First-principles data

Q: What does DFT-PBE give for LaB5C in P4mm?
A: The a-axis length is 4.164 Å, the lattice parameter c is 3.953 Å, the ρ_calc is 4.965 g/cm³ and the average nearest-neighbour interatomic distance is 1.807 Å.

Task: estimate the DFT (LDA) result for hcp La in P63/mmc (+1% biaxial strain in the (0001) plane).
Answer: a-axis length 3.602 Å, lattice parameter c 5.854 Å, ρ_calc 7.014 g/cm³, average nearest-neighbour interatomic distance 3.591 Å, minimum first-shell distance around La 3.591 Å and first-shell La bond distance (max.) 3.602 Å
In experiments on unstrained La (α hcp, P63/mmc), the density is 6.174 g/cm³ (293 K, X-ray).

Task: estimate the DFT-PBEsol result for MgZnO2 in Cm ((001) biaxial strain, ε = +0.75%).
Answer: a-axis length 11.80 Å, b 3.295 Å, lattice parameter c 5.584 Å, ρ_calc 4.234 g/cm³, average nearest-neighbour interatomic distance 1.972 Å and minimum first-shell distance around O 1.968 Å

Q: What does DFT-PBEsol give for face-centered cubic Pd (P = 5 GPa)?
A: The a-axis length is 3.843 Å, the ρ_calc is 12.45 g/cm³, the average nearest-neighbour interatomic distance is 2.718 Å, the minimum first-shell distance around Pd is 2.718 Å, the first-shell Pd bond distance (max.) is 2.718 Å and the ΔV/V0 is -2.262 %.
In experiments on Pd (Fm-3m) at ambient pressure, a = 3.875 Å (corrected for zero-point effects) and the density is 12.02 g/cm³ (at STP).